{"compound": "in-plane Mo diffusion along the coincidence interface between Ir(111) and Si-terminated 3C-SiC(111)", "system": "matched at 4:3 surface cells, rotated by 30°, SiC strained by 1.9% and 1.9%", "method": "r²SCAN", "remark": "this method missed its lab check; an idealized interface", "energy difference between substitutional Mo and the most stable state of Mo there [eV]": 0.00, "energy of the Mo–vacancy complex on Ir sites above the most stable Mo configuration there [eV]": 1.14}